orthorhombic Ta2VB4 in Immm, #71 was studied in r²SCAN (remark: the magnetic order is undecided), where its total magnetic moment per atom equals 0.01 μB/atom.
Ba2VS4 in Pnma was studied in r2SCAN+rVV10, where its total magnetic moment per atom equals 0.14 μB/atom.